DFT results

crystal  symmetry  system  functional  remark  result
double perovskite barium yttrium niobate(110) surface  -  9.0 Å thick  PBE  -  EA 2.95 eV
HgZnS2  P3m1  (11-20) surface, 5.9 Å film  HSE06@PBE  -  theoretical smallest direct gap 2.791 eV
InAl5N6  Cm  Mg substituting for Al (site 5 of 5), 1 in 15  PBE+D3  -  total spin moment ms of the cell 0.928 μ_B; largest local spin magnetic moment μ_spin 0.174 μ_B
ordered Hf0.5Zr0.5O2  P2_1/m, No. 11  -  LDA  -  theoretical smallest direct gap 4.090 eV
ordered Sr0.5Ca1.5ZnN2  Amm2, No. 38  -  r2SCAN  doubtful  directional harmonic mean hole mass ⟨1/mh*⟩⁻¹ 0.802 m_e
Fe-Co compound FeCo3  Pmmm, No. 47  (110) slab, 6.0 Å thick  PBE  -  work function Φ 3.79 eV
Hf2SiGeO8  Fmm2  -  PBEsol  doubtful  directional harmonic mean hole mass ⟨1/mh*⟩⁻¹ 2.027 m_e
VRu2IrO8 (vanadium ruthenium iridium oxide)  Pm, No. 6  -  LDA  -  net magnetization 0.03 Bohr magnetons per atom